Simulation summary

| Crystal | Space group | System | Theory | Result |
|---|---|---|---|---|
| Ti3FeIr2 | P4/mmm | (110) surface, 4.1 Å film | HSE06 hybrid DFT | calculated Eg 0.00 eV |
| Bi2O2Te | I4/mmm | Sb substituting for Bi, 25% Sb | DFT (PBEsol) | electronic DOS in a window of about ±0.4 eV centered on the Fermi energy 0.075 states/eV per atom |